Calculated properties

r2SCAN-D4//ωB97X-D3(BJ) gives gaseous RuO2I⁺ (triplet, cation of: iododioxoruthenium) (remark: the singlet is spin-contaminated, so the true gap is probably about twice this; a ground state's spin is unsure) an electronic energy of the singlet relative to the triplet of 0.01 eV.

B2GP-PLYP-D3(BJ)//ωB97X-D3(BJ) gives gaseous IrF2Cl (name: chlorodifluoroiridium) (remark: the singlet is spin-contaminated, so the true gap is probably about twice this) an electronic energy of the singlet relative to the triplet of 0.36 eV.

ωB97M-V//ωB97X-D3(BJ) gives gaseous Ti(NEtMe)⁺ (triplet, rearranged, cation of: (ethylmethylamido)titanium) (remark: the singlet is spin-contaminated, so the true gap is probably about twice this) an electronic energy of the singlet relative to the triplet of 0.38 eV.

ωB97M-V//ωB97X-D3(BJ) predicts that gaseous MoOCl(OH) (name: chloro(hydroxo)oxomolybdenum) (remark: the singlet is spin-contaminated, so the true gap may differ much) has an electronic energy of the singlet relative to the triplet of 0.22 eV.

r2SCAN-D4//ωB97X-D3(BJ) gives gaseous Ti(NH3) (name: amminetitanium) (remark: the singlet is spin-contaminated, so the true gap is probably about twice this) an electronic energy of the singlet relative to the triplet of 0.45 eV.

B2GP-PLYP-D3(BJ)//ωB97X-D3(BJ) predicts that gaseous WOBr⁺ (triplet, cation of: bromooxotungsten) (remark: the singlet is spin-contaminated, so the true gap is probably about twice this) has an electronic energy of the singlet relative to the triplet of 0.28 eV.

PBE0-D3(BJ)//ωB97X-D3(BJ) gives gaseous RhCp(CNMe) (name: (cyclopentadienyl)(methyl isocyanide)rhodium) (remark: the singlet is spin-contaminated, so the true gap may differ much; a ground state's spin is unsure) an electronic energy of the singlet relative to the triplet of 0.06 eV.

PBE0-D3(BJ)//ωB97X-D3(BJ) predicts that gaseous MoH(CO)2⁻ (triplet, anion of: dicarbonylhydridomolybdenum) (remark: a ground state's spin is unsure) has an electronic energy of the singlet relative to the triplet of 0.06 eV.